Simulation summary

TaWMo2N4 (space group C2) by HSEsol+SOC => near-Fermi-level density of states (DOS, window half-width ≈ 0.4 eV) 0.421 states/eV per atom
Ti6VMoC4 (space group R3m), neutral C vacancy (next to 1 Mo, 4 Ti and 1 V), 24-atom cell by PBEsol => near-Fermi-level density of states (DOS, window half-width ≈ 0.4 eV) 0.791 states/eV per atom
hexagonal CuPtBa (space group #187), point defect La_Ba, 1 in 8 by HSE06 => near-Fermi-level density of states (DOS, window half-width ≈ 0.4 eV) 0.294 states/eV per atom
cubic HfSb (space group #198), point defect Ti_Hf, 1 in 16 by r2SCAN => near-Fermi-level density of states (DOS, window half-width ≈ 0.4 eV) 0.402 states/eV per atom